Calculated properties

r2SCAN+rVV10 run on orthorhombic IrPt3Cu2Au2As [Amm2] finished: net magnetization = 0.00 μB/atom
r2SCAN meta-GGA run on In6S7 [P21/m] finished: net magnetization = 0.00 μB/atom
r2SCAN meta-GGA run on orthorhombic Sc3ZnAl7Ge [Pmmm] finished: net magnetization = 0.00 μB/atom
r2SCAN meta-GGA run on cubic NiS [F-43m] finished: net magnetization = 0.00 μB/atom
r2SCAN+rVV10 run on Al4SbAs3 [Pmn21] finished: net magnetization = 0.00 μB/atom
r2SCAN+U run on triclinic Fe12O13 [P-1] finished: net magnetization = 0.00 μB/atom
DFT (PBEsol) run on rhombohedral K2Cd17 [R-3m] finished: net magnetization = 0.00 μB/atom
r2SCAN+rVV10 run on Li2Sr5Ca10Si4S18 [P3m1] finished: net magnetization = 0.00 μB/atom
r2SCAN meta-GGA run on Sr6Tl2Ga9Al6Ge31 [R32] finished: net magnetization = 0.00 μB/atom
r2SCAN+U run on tetragonal Ge2VO6 [P4_2/mnm] finished: net magnetization = 0.00 μB/atom
r2SCAN meta-GGA run on orthorhombic SiO2 [Ama2] finished: net magnetization = 0.00 μB/atom
HSEsol run on monoclinic Ba3Y2ScTi3N9 [C2/c] finished: net magnetization = 0.00 μB/atom
r2SCAN meta-GGA run on tetragonal PrRe2Al2C [P4/mmm] (remark: 4f moments left out) finished: net magnetization = 0.00 μB/atom
r2SCAN meta-GGA run on orthorhombic MgSc3CrZr3N8 [Pmmm] finished: net magnetization = 0.00 μB/atom
r2SCAN+rVV10 run on GeMo4Se8 [F-43m] finished: net magnetization = 0.00 μB/atom
r2SCAN meta-GGA run on triclinic Zn6Mn5Ge2SiN14 [P1] finished: net magnetization = 0.00 μB/atom